DFT results

low-density a-InGaZnO4 (ρ = 4.75 g/cm³), O atom (bonded to 3 In and 1 Zn; 3.76 Å from the defect) at an O vacancy (charge +2; the missing O was bonded to 1 In and 2 Ga; nearest metals Ga at 1.9 Å, Ga at 2.0 Å, In at 2.4 Å, Ga at 3.3 Å and Ga at 3.5 Å)
functional: DFT-r2SCAN
remark: such values missed their lab check; a learned potential made the glass
oxygen-17 quadrupolar coupling C_Q: 2.85 MHz
EFG tensor asymmetry: 0.19

Ru [P63/mmc, No. 194], in compression along [2-1-10], other stresses relaxed
functional: DFT-r2SCAN
remark: past the first instability in r2SCAN
strain perpendicular to both the compression axis and [0001] at 18% axial shortening: 11.4 %

gaseous GaMe2, name: dimethylgallium
functional: ωB97X-D3(BJ)
zero-point energy: 1.914 eV

Hf2Pd2In [P4/mbm]
functional: DFT-r2SCAN
remark: the lattice has imaginary phonons at 295 K in one or more functionals
lattice parameter a: 7.4971 Å
c lattice constant: 3.369 Å

α-cristobalite SiO2(101) with 4.9 NH2 per nm², reaction N-H* + SiCl4 → N-SiCl3* + HCl (first ligand exchange), 1.63 nm² cell
functional: HSE06-D3(BJ)//r²SCAN+rVV10 with a ωB97M-V cluster correction
remark: r2SCAN+rVV10 missed its lab check on barriers; the surface is metastable, as it has a lower form
E_act (adsorbed reactants → TS): 0.28 eV
TS energy relative to isolated reactants: -0.20 eV
E(TS) − E(adsorbed products): 0.21 eV
overall Ea (max. rise from any state to a later state, incl. desorption): 0.31 eV

dissociation of adsorbed cyclo[CH(SiCl2)CHCHCHCH] into adsorbed Cp and SiCl2 on the Ni-terminated (100) surface of δ-Ni2Si (lattice parameters b < a < c)
functional: harmonic transition-state theory on rev-vdW-DF2
remark: this method missed its lab check on barriers
log10 of the forward rate constant in s⁻¹ at 200 °C: 0.6
log10 of the forward rate constant in s⁻¹ at 300 °C: 3.1
log10 of the forward rate constant in s⁻¹ at 400 °C: 4.8
log10 of the reverse rate coefficient in s⁻¹ per surface site at 300 °C, for unit coverages of the reacting species: 3.6

L12 Ni3Si, (111) top surface, current in that plane and perpendicular to [10-1], single crystal with fully diffuse surfaces
functional: r²SCAN + a Boltzmann size-effect model
remark: not checked against measurements; its bulk resistivity comes from a calculation that missed its lab check
electrical resistivity as a 5 nm thin film at 295 K: 63.6 μΩ-cm
electrical resistivity as a 10 nm thin film at 295 K: 49.8 μΩ-cm
electrical resistivity as a 20 nm thin film at 295 K: 42.4 μΩ-cm

reaction BOCH(CH2N(CH3)2)(CH3)* → dmap* + B* on Cu(111), dmap: 1-dimethylamino-2-propoxide
functional: harmonic transition-state theory on rev-vdW-DF2
remark: this method missed its lab check on barriers
log10 of the forward rate constant in s⁻¹ at 200 °C: -16.1
log10 of the forward rate constant in s⁻¹ at 300 °C: -11.1
log10 of the forward rate constant in s⁻¹ at 400 °C: -7.6
log10 of the reverse rate coefficient in s⁻¹ per surface site at 300 °C, for unit coverages of the reacting species: 6.9

O vacancy holding two H in amorphous In-Ga-Zn oxide (In:Ga:Zn = 5:1:3)
functional: DD-PBE0
remark: a learned potential made the glass; not checked against measurements
std. dev. of the lowest single-hop energy barrier over sites, H migration among metal sites, charge state 0: 0.61 eV

Pt [Fm-3m], Fe on Pt's site at the intrinsic stacking fault on (111)
functional: PBEsol on r²SCAN geometries
remark: not checked against measurements
segregation energy at the site closest to the fault plane (negative = bound): 0.012 eV
minimum segregation energy among sites near the fault, negative if attractive: -0.026 eV

amorphous InGaZnO_x (In/Ga/Zn molar ratio 3/1/1), O atom (bonded to 3 In; 3.92 Å from the defect) at an O vacancy holding one H (charge +1; as H on metal; the missing O was bonded to 2 In and 1 Ga; nearest metals Ga at 1.6 Å, In at 2.2 Å, In at 2.6 Å, In at 3.2 Å and In at 3.6 Å)
functional: DFT-r2SCAN
remark: not checked against measurements; a learned potential made the glass; without the cell's charged background, about 0.2 eV higher per unit of positive charge; with the core hole its sign may differ
initial-state chemical shift of the O 1s binding energy from its mean in the defect-free film: -0.36 eV
O 1s binding energy shift in the initial-state approximation, relative to the same atom without the defect: 0.16 eV

4H-SiC [P63mc], vacancy on C's site, 4H polytype, quasi-cubic (k) C site, charge +2, no free-carrier scattering, 1e20 defects/cm³, averaged over directions
functional: r²SCAN + T-matrix and Boltzmann transport
remark: this method missed its lab check on dopants that give free carriers; the defect's scattering is probably a little low; a lower structure may have been missed; this charge state may not be the stable one
κ_lat at room temperature with boundary scattering (L = 20 nm): 24.2 W/(m K)
κ_lat at room temperature with boundary scattering (L = 100 nm): 49.0 W/(m K)
κ_lat at room temperature with boundary scattering (L = 1000 nm): 86.3 W/(m K)